First-principles data

DFT-r2SCAN predicts that La4Zn2InAl (R-3m) has a V$_{zz}$(Zn) of -0.11 ×10²¹ V/m², an electric field gradient asymmetry η at the zinc nucleus of 0.00, a Zn quadrupolar coupling constant C$_{Q}$ (absolute value) of 0.313 MHz, a highest Zn NQR frequency of 0.094 MHz, a V$_{zz}$(In) of 0.84 ×10²¹ V/m² and an electric field gradient asymmetry η at the indium nucleus of 0.00. DFT-r2SCAN gives LaAuIn (Pnma) a V$_{zz}$(La) of 2.83 ×10²¹ V/m², an electric field gradient asymmetry η at the lanthanum nucleus of 0.56, a La quadrupolar coupling constant C$_{Q}$ (absolute value) of 14.1 MHz, a highest La NQR frequency of 2.92 MHz, a V$_{zz}$(In) of 9.43 ×10²¹ V/m² and an electric field gradient asymmetry η at the indium nucleus of 0.11. r2SCAN+rVV10 gives La3ScSb2 (Immm) a V$_{zz}$(Sc) of -1.22 ×10²¹ V/m², an electric field gradient asymmetry η at the scandium nucleus of 0.05, a Sc quadrupolar coupling constant C$_{Q}$ (absolute value) of 6.48 MHz, a highest Sc NQR frequency of 1.39 MHz, a V$_{zz}$(Sb) of -3.34 ×10²¹ V/m² and an electric field gradient asymmetry η at the antimony nucleus of 0.45. r2SCAN+rVV10 predicts that K$_{3}$BiSc$_{2}$Se$_{6}$ (potassium bismuth scandium selenide) (C2/m, #12) has a V$_{zz}$(Bi) of -7.66 ×10²¹ V/m², an electric field gradient asymmetry η at the bismuth nucleus of 0.05, a Bi quadrupolar coupling constant C$_{Q}$ (absolute value) of 78.1 MHz, a highest Bi NQR frequency of 13.0 MHz, a V$_{zz}$(Sc) of 0.34 ×10²¹ V/m² and an electric field gradient asymmetry η at the scandium nucleus of 0.13. r2SCAN+U+rVV10 predicts that Pb$_{2}$NiCl$_{6}$ (lead nickel chloride) (P2$_{1}$/c, #14) has a V$_{zz}$(Pb) of -6.79 ×10²¹ V/m², an electric field gradient asymmetry η at the lead nucleus of 0.73, a V$_{zz}$(Ni) of -1.47 ×10²¹ V/m², an electric field gradient asymmetry η at the nickel nucleus of 0.80, a Ni quadrupolar coupling constant C$_{Q}$ (absolute value) of 5.76 MHz and a highest Ni NQR frequency of 3.17 MHz. r2SCAN+U+rVV10 gives TlCuMn2Cl8 (P-3) a V$_{zz}$(Tl) of 0.56 ×10²¹ V/m², an electric field gradient asymmetry η at the thallium nucleus of 0.00, a V$_{zz}$(Cu) of -0.48 ×10²¹ V/m², an electric field gradient asymmetry η at the copper nucleus of 0.00, a Cu quadrupolar coupling constant C$_{Q}$ (absolute value) of 2.53 MHz and a highest Cu NQR frequency of 1.26 MHz. DFT-r2SCAN predicts that HfCo2Sn2 (Pmmn) has a V$_{zz}$(Hf) of 15.6 ×10²¹ V/m², an electric field gradient asymmetry η at the hafnium nucleus of 0.95, a Hf quadrupolar coupling constant C$_{Q}$ (absolute value) of 1268 MHz and a highest Hf NQR frequency of 245 MHz. DFT-r2SCAN gives ScP$_{5}$ (scandium phosphide) (P2$_{1}$/m, #11) a V$_{zz}$(Sc) of 2.93 ×10²¹ V/m², an electric field gradient asymmetry η at the scandium nucleus of 0.02, a Sc quadrupolar coupling constant C$_{Q}$ (absolute value) of 15.6 MHz and a highest Sc NQR frequency of 3.34 MHz. DFT-r2SCAN gives X2-erbium oxyorthosilicate (C2/c, #15) a V$_{zz}$(Si) of 1.37 ×10²¹ V/m² and an electric field gradient asymmetry η at the silicon nucleus of 0.96. DFT-r2SCAN predicts that the Ca-Pd-In compound CaPd$_{5}$In$_{2}$ (Immm, #71) has a V$_{zz}$(Ca) of 2.17 ×10²¹ V/m², an electric field gradient asymmetry η at the calcium nucleus of 0.54, a Ca quadrupolar coupling constant C$_{Q}$ (absolute value) of 2.14 MHz, a highest Ca NQR frequency of 0.444 MHz, a V$_{zz}$(In) of -15.1 ×10²¹ V/m² and an electric field gradient asymmetry η at the indium nucleus of 0.04. r2SCAN+U gives TlNpBr$_{5}$ (thallium neptunium bromide) (C2/c, #15) a V$_{zz}$(Tl) of -3.64 ×10²¹ V/m² and an electric field gradient asymmetry η at the thallium nucleus of 0.42. DFT-r2SCAN predicts that the Sc-Hf-Zr compound Sc$_{3}$HfZr (C2/m, #12) has a V$_{zz}$(Hf) of 5.82 ×10²¹ V/m², an electric field gradient asymmetry η at the hafnium nucleus of 0.94, a Hf quadrupolar coupling constant C$_{Q}$ (absolute value) of 475 MHz, a highest Hf NQR frequency of 92.1 MHz, a V$_{zz}$(Zr) of 6.25 ×10²¹ V/m² and an electric field gradient asymmetry η at the zirconium nucleus of 0.58.